DFT results

| Compound | Space group | Case | Method | Result |
|---|---|---|---|---|
| TaNbZn2 | No. 99 | - | HSE06 | mean density of states in a window of roughly ±0.4 eV centred on EF 0.642 states/eV per atom; ΔE_mix vs. P4/nmm TaZn and P4/nmm NbZn -1.871 meV atom⁻¹ |
| BaPt2As2 | No. 139 | (100) surface plane, 6.7 Å slab | HSE06 | calculated E_gap 0.0 eV |
| Ti2MnSeS5 | Cm | - | r2SCAN | max. atomic spin moment ms 3.094 Bohr magnetons |
| CdAuSn | No. 216 | - | r2SCAN | volume 23 Å^3/atom |